First-principles data

At the vdW-DF level, C2H6Cd (space group P21/c, monoclinic) (at 2 GPa) shows a CBM effective mass of 0.80 m_e.
In the lab, unstrained ZnTe (F-43m) shows an electron mass of 0.124 m_e. According to r²SCAN, wurtzite ZnTe (-1% uniaxial strain along [11-20]) has a CBM effective mass of 0.12 m_e.
According to TASK, RaAgSF (space group P4/nmm, tetragonal) (+3% uniaxial strain along [001], other dimensions held) has a CBM effective mass of 0.42 m_e.
According to TPSS, Sr4MgSe5 (space group I4/mmm, tetragonal) has a CBM effective mass of 0.41 m_e.
At the r2SCAN+rVV10 level, SnZnS2 (space group P63mc) (on the lattice of SnZnSe2) shows a CBM effective mass of 0.47 m_e.
At the r2SCAN+D3(BJ) level, C7H5Br2NO2 (space group P-1, triclinic) (at 3 GPa) (remark: doubtful) shows a CBM effective mass of 5.02 m_e.
At the PBEsol+D3(BJ) level, C22H2F10O2Se3 (space group P-1) (remark: doubtful) shows a CBM effective mass of 8.22 m_e.
According to HLE16, KAlO2 (space group Pbca, orthorhombic) (+0.8% biaxial strain in the (001) plane) has a CBM effective mass of 0.53 m_e.